[HISS] an O vacancy near the interface of amorphous Al2O3 on ZnO(11-20), 5.5 Å into the ZnO from interface 1, at a site bonded to 4 Zn (remark: one site in one model; shallow levels aren't counted): stable charge with the Fermi level at the VBM of ZnO = 2 e, stable charge with the Fermi level at the CBM of ZnO = 0.00 e